Calculated properties

| compound | space group | system | method | remark | result |
|---|---|---|---|---|---|
| Pb2ZnS3 | C2/m, #12 | - | HSE06 | - | density ρ 6.613 g/cm3; mean nearest-neighbour distance 2.510 Å; a-axis length 12.46 Å; cell length b 5.862 Å; c-axis length 4.080 Å; lattice parameter β (conventional cell) 103.9 deg |
| Sr3Ag2Mg2P4 | P-3m1, #164 | - | CAM-B3LYP | - | computed energy band gap 3.4 eV |
| Ba2SrO3 | Immm, #71 | - | PBEsol+D3(BJ) | - | E_form -3.0 eV per atom |
| ZrTiNSe | P-6m2, #187 | - | PBEsol | - | E_form -1.6 eV per atom |
| KMgTlF4 | I4mm, #107 | - | mBEEF | - | hole eff. mass (directional harmonic avg.) 1.202 m₀ |
| ScAl4Sb5 | I-4, #82 | - | HSE06 | - | density ρ 4.123 g/cm3; mean nearest-neighbour distance 2.693 Å; a-axis length 9.882 Å; c-axis length 6.283 Å; average nearest-neighbor distance at the 4-coordinate Sb site 2.713 Å |
| Y6PO12 | R-3 | - | HSE06 | - | atomic volume 13 Å³/atom |
| SbBP2 | P3m1, #156 | - | rev-vdW-DF2 | - | DOS within ~0.2 eV of EF 0.351 states/eV per atom |
| ordered Sr0.5Ca0.5PdSi | P4mm, #99 | - | r2SCAN | - | atomic volume 22 Å³/atom |
| Hf3SiO8 | I-42m, #121 | - | r2SCAN | doubtful: two programs disagree under PBEsol | E_form -3.6 eV per atom |
| CsKCd2OSe2 | Cm, #8 | - | PBEsol | - | hole eff. mass (directional harmonic avg.) 0.608 m₀; shear modulus (VRH average) 12.61 GPa; VRH Young's modulus 32.00 GPa; largest normal-mode wavenumber at the simulation cell's Brillouin-zone center 553.7 cm^-1; mixing enthalpy with respect to C2/m Cs2Cd2OSe2 and C2/m K2Cd2OSe2 6.214 meV/atom; Poisson's ratio (Voigt–Reuss–Hill average) 0.269 |
| In3BiTa4O16 | P1, #1 | - | r2SCAN | - | largest normal-mode wavenumber at the simulation cell's Brillouin-zone center 865.1 cm^-1 |
| Mg2CdZnSe2S2 | Amm2 | - | r2SCAN | - | E_form -1.2 eV per atom |
| BaPtSn3 | I4mm | - | AM05 | - | DOS within ~0.2 eV of EF 0.329 states/eV per atom |
| BeZnS2 | Pmn2_1, #31 | - | PET-MAD-S 1.6 (machine-learned potential) | - | lowest zone-centre optic mode frequency (negative when imaginary) 91.05 cm^-1; average lattice thermal conductivity at 300 K 19.67 W/(m K); Tr(κL)/3 at 300 K with zero isotopic mass variance 20.75 W/(m K) |
| MoN2 | P6_422, #181 | - | RS-DDH+SOC | - | computed energy band gap 0.7 eV |
| KHF2 | R-3m, #166 | - | WC | - | computed energy band gap 6.9 eV |
| SrPbHf2S2O4 | Cm | - | PBEsol | - | average distance between O and its 2 nearest neighbours 2.077 Å; average distance between S and its 2 nearest neighbours 2.564 Å |
| Sc2SeP | P6_3/mmc, #194 | - | MACE-MPA-0 (machine-learned potential) | - | lowest zone-centre optic mode frequency (negative when imaginary) 93.30 cm^-1 |
| MgPb4Te3SSe | Cm, #8 | - | PBEsol | - | me* 0.19 m₀ |
| RuCuAl | P4/nmm | on the lattice of FeCuAl | optB88-vdW | - | DOS within ~0.2 eV of EF 0.753 states/eV per atom |
| SrAuZn2Ge | I4mm | - | PBEsol | - | bulk resistivity at room temperature 13 μΩ·cm |
| BaCa2S3 | Immm, #71 | - | PBEsol | - | atomic volume 26 Å³/atom |
| hexagonal TiB2 | - | (10-10) in-plane biaxial strain of +1.2% | HSE06 | - | lowest zone-centre optic mode frequency (negative when imaginary) 513.1 cm^-1 |
| WMo2Al | P42/mmc | - | r2SCAN-L | - | DOS within ~0.2 eV of EF 0.456 states/eV per atom |
| La2CuGe | Fm-3m, #225 | - | HISS+SOC | - | atomic volume 26 Å³/atom |
| Li | Im-3m | -1.2% uniaxial strain along [001] | MEAM (force field) | - | strain energy 0.720 meV/atom; σ (uniaxial, tension positive) -0.579 GPa |
| In6N2P2SbAs | P1, #1 | - | r2SCAN | - | lowest zone-centre optic mode frequency (negative when imaginary) 49.96 cm^-1 |
| Zn6HgS6Se | R3m, #160 | - | r2SCAN | - | computed energy band gap 1.3 eV |
| Pd10CdIn | C2/m, #12 | - | PET-OMAD-S (machine-learned potential) | - | bulk modulus K 174 GPa |
| Mn2InGe | I4mm | - | PET-OMat-S (machine-learned potential) | - | lowest zone-centre optic mode frequency (negative when imaginary) 77.66 cm^-1 |
| Ge2N2O | Cmc2_1, #36 | ε_biax = +1.6% in the (001) plane, all other strains zero | r2SCAN | without LO-TO splitting | ω_max(Γ) 901 cm^-1 |